compound	case	functional	remark	smallest pseudocubic lattice constant [Å]	intermediate pseudo-cubic cell parameter [Å]	max(a_pc, b_pc, c_pc) [Å]
polar o-Hf₀.₅Zr₀.₅O₂ with 6.25% of the cations replaced by Ge	on a (001) polar-phase template at -2% epitaxial strain, in its own energetically favored orientation, one Hf₁₅Zr₁₅Ge₂O₆₄ quasirandom configuration	GGA-PBEsol	not checked against measurements	4.914	5.162	5.275
monoclinic (P21/c) HfO2 with Zr on 75% of the cation sites	stress-free, one quasi-random Zr24Hf8O64 cell	r2SCAN meta-GGA	-	5.143	5.214	5.321
antipolar orthorhombic (Pbca) ZrO₂ doped with 3.12 cat.% Mg, charge-compensated by oxygen vacancies on 1.56% of the O sites	on a (001) polar-phase template at -3% epitaxial strain, in its own energetically favored orientation, one Zr₃₁MgO₆₃ quasirandom configuration	GGA-PBEsol	not checked against measurements	4.897	5.090	5.291
monoclinic (P21/c) HfO2 with Ba on 3.12% of the cation sites and compensating vacancies on 1.56% of the O sites	clamped to the polar phase's (111) plane at +2% biaxial strain, in its own lowest orientation, one quasi-random Hf31BaO63 cell	r²SCAN+rVV10	not checked against measurements	4.946	5.119	5.310
Sr-substituted polar orthorhombic ZrO₂ with Sr on 3.12% of cation sites and 1.56% of the O sites vacant to compensate it	on a (111) polar-phase template at +1% epitaxial strain, in its own energetically favored orientation, one Zr₃₁SrO₆₃ quasirandom configuration	GGA-PBEsol	not checked against measurements	5.076	5.109	5.288
ZrO₂:Y,Ce (P21/c monoclinic), Y on 12.5% and Ce on 6.25% of cation sites, compensating vacancies on 3.12% of O sites	zero stress, one Zr₂₆Y₄Ce₂O₆₂ special quasirandom structure (SQS)	DFT-LDA	-	5.171	5.183	5.319
Al+Ta co-substituted HfO₂ with the tetragonal P42/nmc structure (cation-site fractions: 6.25% Al, 6.25% Ta)	zero stress, one Hf₂₈Al₂Ta₂O₆₄ special quasirandom structure (SQS)	HSE06 hybrid DFT	not checked against measurements; the tetragonal cell is distorted, and is tetragonal only on average	5.045	5.087	5.241
monoclinic (P21/c) ZrO2 with Sn on 3.12% of the cation sites	stress-free, one quasi-random Zr31SnO64 cell	DFT-LDA	not checked against measurements	5.085	5.179	5.243
polar orthorhombic (Pca21) HfO2 with Al on 6.25% of the cation sites and compensating vacancies on 1.56% of the O sites	clamped to the polar phase's (111) plane at +2% biaxial strain, in its own lowest orientation, one quasi-random Hf30Al2O63 cell	r²SCAN+rVV10	not checked against measurements	5.043	5.051	5.256
polar orthorhombic (Pca21) ZrO2 with Ca on 3.12% of the cation sites and compensating vacancies on 1.56% of the O sites	clamped to the polar phase's (001) plane at +3% biaxial strain, in its own lowest orientation, one quasi-random Zr31CaO63 cell	r²SCAN+rVV10	not checked against measurements	4.976	5.217	5.431
monoclinic P21/c ZrO₂ with 6.25% cation-site Al doping and 1.56% of O sites vacant for charge compensation	on a (001) polar-phase template at -3% epitaxial strain, in its own energetically favored orientation, one Zr₃₀Al₂O₆₃ quasirandom configuration	DFT-LDA	not checked against measurements	4.850	5.034	5.364
orthorhombic antipolar ZrO₂ (space group No. 61, Pbca) containing cerium on 6.25% of its cation sites	on a (111) polar-phase template at 0% epitaxial strain, in its own energetically favored orientation, one Zr₃₀Ce₂O₆₄ quasirandom configuration	r²SCAN+rVV10	not checked against measurements	5.073	5.108	5.279
monoclinic (P21/c) ZrO2 with Y on 6.25% of the cation sites and Nb on 6.25% of the cation sites	clamped to the polar phase's (001) plane at +2% biaxial strain, in its own lowest orientation, one quasi-random Zr28Y2Nb2O64 cell	GGA-PBEsol	not checked against measurements	5.151	5.160	5.367
Y-doped, O-deficient tetragonal ZrO₂ (P42/nmc) with Y on 12.5% of cation sites and compensating vacancies on 3.12% of O sites	zero stress, one Zr₂₈Y₄O₆₂ special quasirandom structure (SQS)	GGA-PBEsol	-	5.110	5.112	5.138
monoclinic P21/c HfO₂ with 3.12% cation-site Sr doping and 1.56% of O sites vacant for charge compensation	on a (001) polar-phase template at +1% epitaxial strain, in its own energetically favored orientation, one Hf₃₁SrO₆₃ quasirandom configuration	r²SCAN+rVV10	not checked against measurements	5.073	5.221	5.296
antipolar orthorhombic Pbca HfO₂	in-plane cell vectors of the polar phase's (111) plane scaled by -3% biaxial strain, own orientation of lowest energy	GGA-PBEsol	not checked against measurements	4.943	4.994	5.160
monoclinic (P21/c) ZrO2 with Ga on 6.25% of the cation sites and compensating vacancies on 1.56% of the O sites	clamped to the polar phase's (001) plane at +3% biaxial strain, in its own lowest orientation, one quasi-random Zr30Ga2O63 cell	GGA-PBEsol	not checked against measurements	5.099	5.192	5.405
tetragonal (P42/nmc) HfO2 with Si on 6.25% of the cation sites	clamped to the polar phase's (001) plane at 0% biaxial strain, in its own lowest orientation, one quasi-random Hf30Si2O64 cell	DFT-LDA	not checked against measurements; the tetragonal cell is distorted, and is tetragonal only on average	4.948	4.993	5.207
tetragonal (P42/nmc) Hf0.5Zr0.5O2 with Y on 6.25% of the cation sites, Ti on 3.12% of the cation sites and compensating vacancies on 1.56% of the O sites	stress-free, one quasi-random Zr15Hf14Y2TiO63 cell	GGA-PBEsol	not checked against measurements	5.074	5.074	5.143
antipolar orthorhombic (Pbca) HfO2 with La on 12.5% of the cation sites, Ti on 6.25% of the cation sites and compensating vacancies on 3.12% of the O sites	stress-free, one quasi-random Hf26La4Ti2O62 cell	r²SCAN+rVV10	not checked against measurements	5.064	5.145	5.244
antipolar orthorhombic (Pbca) ZrO2 with Gd on 12.5% of the cation sites and Ta on 12.5% of the cation sites	stress-free, one quasi-random Zr24Gd4Ta4O64 cell	r2SCAN meta-GGA	not checked against measurements	5.071	5.126	5.281
antipolar orthorhombic (Pbca) Hf₀.₅Zr₀.₅O₂ doped with 6.25 cat.% Ga, charge-compensated by oxygen vacancies on 1.56% of the O sites	on a (001) polar-phase template at 0% epitaxial strain, in its own energetically favored orientation, one Hf₁₅Zr₁₅Ga₂O₆₃ quasirandom configuration	GGA-PBEsol	not checked against measurements	5.002	5.023	5.235
monoclinic P21/c Hf₀.₇₅Zr₀.₂₅O₂ with 6.25% cation-site Sc doping and 1.56% of O sites vacant for charge compensation	zero stress, one Hf₂₃Zr₇Sc₂O₆₃ special quasirandom structure (SQS)	HSE06 hybrid DFT	not checked against measurements	5.138	5.174	5.303
antipolar orthorhombic (Pbca) ZrO2 with Ge on 6.25% of the cation sites, with the dopants filling adjacent cation planes in turn, normal to the polar phase's b axis	stress-free, Zr30Ge2O64 cell	r²SCAN+rVV10	not checked against measurements	5.025	5.064	5.232